Computed values

Within r²SCAN+rVV10, CHAgO2 (Pccn) is found to have a shortest H–C bond length of 1.10 angstrom, a shortest C–O bond length of 1.25 angstrom and a shortest Ag–O bond length of 2.29 angstrom.
Within DFT (r2SCAN), fergusonite terbium orthotantalate is found to have a shortest Ta–O bond length of 1.86 angstrom and a shortest Tb–O bond length of 2.31 angstrom.
Within r²SCAN+rVV10, C16H24Mn2N2O10 (P-1) is found to have a shortest H–C bond length of 1.09 angstrom, a shortest C–O bond length of 1.26 angstrom, a shortest N–C bond length of 1.33 angstrom and a shortest Mn–O bond length of 2.06 angstrom.
Gd4CoI5 (P-1) was studied in r²SCAN+rVV10, where its shortest Gd–Co bond length equals 2.53 angstrom and its shortest Gd–I bond length equals 3.13 angstrom.
Within DFT (r2SCAN), Dy2OsB6 (Pbam) is found to have a first-neighbor distance r(B–B) of 1.72 angstrom, a shortest Os–B bond length of 2.34 angstrom and a shortest Dy–B bond length of 2.60 angstrom.
Ba3MgSn2 (Ibam) was studied in DFT (r2SCAN), where its shortest Mg–Sn bond length equals 3.08 angstrom and its shortest Ba–Sn bond length equals 3.47 angstrom.
Within r²SCAN+rVV10, Hg3ZrS2Cl6 (P-3m1) is found to have a shortest Hg–S bond length of 2.41 angstrom and a shortest Zr–Cl bond length of 2.47 angstrom.
Within r²SCAN+rVV10, FrNpS2 (P63/mmc) is found to have a shortest Np–S bond length of 2.84 angstrom and a shortest Fr–S bond length of 3.56 angstrom.
Within DFT (r2SCAN), RuIr5B4 (C2/m) is found to have a shortest Ir–B bond length of 2.07 angstrom and a shortest Ru–B bond length of 2.21 angstrom.
RbNa2Tl3Cl6 (C2/m) was studied in r²SCAN+rVV10, where its shortest Na–Cl bond length equals 2.74 angstrom, its shortest Tl–Cl bond length equals 2.96 angstrom and its shortest Rb–Cl bond length equals 3.13 angstrom.
Li3CuNi2O6 (C2/m) was studied in r²SCAN+U, where its shortest Ni–O bond length equals 1.90 angstrom, its shortest Cu–O bond length equals 1.96 angstrom and its shortest Li–O bond length equals 2.02 angstrom.
PbTmCuSe3 (Pnma) was studied in DFT (r2SCAN), where its shortest Cu–Se bond length equals 2.42 angstrom, its shortest Tm–Se bond length equals 2.81 angstrom and its shortest Pb–Se bond length equals 3.14 angstrom.